First-principles data

HfGa2-type Al₂Ti, (001) surface, 18.1 Å thick layer by r2SCAN → WF 4.34 eV
intermetallic Mg₅La₂Sc [I4/mmm], (100) surface, 5.0 Å thick layer by PBEsol (remark: doubtful: the cells may differ in a second way, such as a distortion that only some of them made, so their differences needn't come from the stated change) → WF 3.45 eV
Ti2InN [P63/mmc], (11-20) surface, 7.6 Å film by optPBE-vdW → WF 3.78 eV
Zr3Ni2Si4 [C2/m], (010) surface, 7.8 Å film by r2SCAN → WF 4.35 eV
Y3Ge2 [P4/mbm], (101) surface, 5.5 Å film by PBEsol → WF 3.26 eV
ordered Ba₀.₅Ca₀.₅F [R-3m], (10-10) surface, 11.3 Å thick layer by r2SCAN → WF 2.41 eV
zirconium iridium phosphide ZrIrP [P-62m], (10-10) surface, 22.1 Å thick layer by HSE06 → WF 3.24 eV
intermetallic Pd₄NiIn₅ [P4/mmm], (110) surface, 9.0 Å thick layer by HSE06 → WF 4.48 eV
RuSbP [Pmn21], (010) surface, 11.1 Å film by MGGAC → WF 4.62 eV
intermetallic NiZnAl₄ [I4₁/amd], (110) surface, 8.2 Å thick layer by HSE06 → WF 4.47 eV
scandium platinum copper germanide Sc₃Pt₃CuGe₂ [P-62m], (10-10) surface, 11.4 Å thick layer by PBEsol → WF 3.96 eV
niobium copper carbide Nb₂CuC [P6₃/mmc], (11-20) surface, 6.2 Å thick layer by r2SCAN → WF 3.28 eV
intermetallic Mg₄NiCu₂ [R-3m], (0001) surface, 21.0 Å thick layer by OFR2 → WF 3.38 eV
intermetallic TaV₂Mn₃ [P4/mmm], (110) surface, 8.2 Å thick layer by r2SCAN (remark: doubtful) → WF 4.69 eV
intermetallic Pt₂Ag₃ [R-3m], (10-11) surface, 9.6 Å thick layer by HSE12s → WF 4.66 eV
Nb₆C₅N [P-31m], (10-10) surface, 9.2 Å thick layer by r2SCAN → WF 4.14 eV
intermetallic SrAl [P6₃/mmc], (10-10) surface, 7.7 Å thick layer by HSE06 → WF 2.75 eV
intermetallic SrPdNiGa₅ [Imm2], (010) surface, 7.1 Å thick layer by HSE12s → WF 3.80 eV
intermetallic PdAu₂Zn₆ [C2/m], (100) surface, 4.2 Å thick layer by LDA → WF 4.16 eV
TiIr2In [P4/mmm], (110) surface, 8.4 Å film by mBEEF → WF 4.70 eV
intermetallic Ag₂CuAl₂ [R-3m], (10-11) surface, 4.9 Å thick layer by HISS → WF 4.31 eV
Sc2SbSe [P-6m2], (11-20) surface, 5.9 Å film by HSE06 → WF 3.83 eV
L21 InCu₂Ho, (110) surface, 4.6 Å thick layer by r2SCAN → WF 3.10 eV
L21 AlCu₂Ti, (110) surface, 8.4 Å thick layer by HSE06 → WF 4.62 eV